Computed values

[transition-state theory on optB88-vdW//r²SCAN+rVV10 (no better than guessing on published processes)] bare W(110) versus amorphous Si3N4 with 4.3 NH2 and 4.3 NH per nm², initial uptake of methoxo(methyl)bis(methylcyclopentadienyl)hafnium after the inhibitor trimethoxy(propyl)silane (100 Pa; a layer with a one-molecule gap in each cell wherever it stays), precursor supplied at 10 Pa (remark: r2SCAN+rVV10 missed its lab check on sticking probabilities; first steps on ideal surfaces, not a film's selectivity; one patch of a glass that a learned potential made; the limits are for a further step that takes 1 s or no time; the slab has a lower form; this approach missed its lab check on selectivity): lower bound on log10 of the ratio of uptake rates, W(110) to Si3N4, at 150 °C = 2.1, upper limit of the common logarithm of the uptake rate on W(110) divided by that on Si3N4, 150 °C = 6.7